Simulation summary

formula, system, functional, remark, result
amorphous SiO2 with 4.1 OH per nm², "reaction O-H* + RuCp2 → O-Ru(C5H5)* + CpH (RuCp2 = bis(cyclopentadienyl)ruthenium) at a full inhibitor layer of butylphosphonic acid (bound by BuPO3H2 + OH* → PC4H10O3* + H2O; 3.4 per nm²), 1.45 nm² cell, gas at 10 Pa", transition-state theory on rev-vdW-DF2//r2SCAN+rVV10, "not checked against measurements; a structure isn't fully relaxed; from a constrained structure, not a true saddle; one patch of a glass that a learned potential made; the slab has a lower form; with estimated vibrations", log10 of the rate constant from the adsorbed state in s⁻¹ at 250 °C -54.3
amorphous Si₃N₄ with 4.3×10¹⁴ cm⁻² NH₂ and 4.3×10¹⁴ cm⁻² NH, "reaction [C5H7O2]* + Ru(EtCp)(dmpd) → dmpd* + [C5H7O2]Ru(EtCp) (Ru(EtCp)(dmpd) = (2,4-dimethylpentadienyl)(ethylcyclopentadienyl)ruthenium) at a full inhibitor layer of acetylacetone (enol) (bound by Hacac + NH2* → C5H7O2* + NH3; 3.4 per nm²), less one molecule per cell,, 1.16 nm² surface unit cell, gas-phase pressure of 10 Pa", transition-state theory on optB88-vdW//r2SCAN+rVV10, "not checked against measurements; crowded by its periodic images; from a constrained structure, not a true saddle; its edge-sharing tetrahedra may be unusually reactive; one patch of a glass that a learned potential made; the slab has a lower form; with estimated vibrations", log10 of the rate constant from the adsorbed state in s⁻¹ at 250 °C -53.7
amorphous Al2O3 with 7.2 OH per nm², "reaction O-H* + MoCl5 → O-MoCl4* + HCl at a full inhibitor layer of hexanethiol (bound by HexSH + OH* → C6H13S* + H2O; 4.5 per nm²), 1.11 nm² cell, gas at 10 Pa", transition-state theory on optB88-vdW//r2SCAN+rVV10, "not checked against measurements; from a constrained structure, not a true saddle; one patch of a glass that a learned potential made; the slab has a lower form; with estimated vibrations", log10 of the rate constant from the adsorbed state in s⁻¹ at 400 °C -6.3
hydroxylated monoclinic HfO₂(-111) surface with 2.3 terminal and 2.3 bridging OH groups per nm², "reaction Hf(NMe2)4 → Hf(NMe2)3* + NMe2* (with further changes of bonds; Hf(NMe2)4 = tetrakis(dimethylamido)hafnium), 1.31 nm² surface unit cell, gas-phase pressure of 10 Pa", transition-state theory on rev-vdW-DF2//r2SCAN+rVV10, this method missed its lab check on sticking probabilities; with estimated vibrations, log10 of the rate constant from the adsorbed state in s⁻¹ at 250 °C 5.9